Simulation summary

SrMgAl₄ (P6/mmm), (10-10) facet, d_slab = 4.0 Å
functional: PBEsol
remark: doubtful
D(E) averaged from about 0.2 eV below to about 0.2 eV above EF: 0.495 states/eV per atom

WMo₂Ru₃ (P-6m2)
functional: r²SCAN+SOC
D(E) averaged from about 0.2 eV below to about 0.2 eV above EF: 0.809 states/eV per atom

CaRh2GaGe (I4mm)
functional: r2SCAN
D(E) averaged from about 0.2 eV below to about 0.2 eV above EF: 0.399 states/eV per atom

Mg₃Au₂Ag₂ (R-3m), (0001) facet, d_slab = 13.4 Å
functional: HISS
remark: doubtful
D(E) averaged from about 0.2 eV below to about 0.2 eV above EF: 0.227 states/eV per atom